Electron carriers in Au$_2$SbS$_2$ (space group C2/m) was studied in r²SCAN + spin-orbit coupling (remark: The undoped crystal's own electrons and holes change the coefficient by 10 μV/K or more up to 10¹⁹ per cm³ at 900 K, and the second set's often at heavier doping and lower temperature too. Those values hang on the gap, and on giving electrons and holes the same relaxation time. r2SCAN usually makes a gap too narrow. HSE06 gives these bands a gap of 1.18 eV), where its 600 K Seebeck coefficient when doped to 1e+18 carriers per cubic centimeter equals -542 μV/K, its 600 K Seebeck coefficient when doped to 1e+19 carriers per cubic centimeter equals -348 μV/K and its 600 K Seebeck coefficient when doped to 1e+20 carriers per cubic centimeter equals -153 μV/K.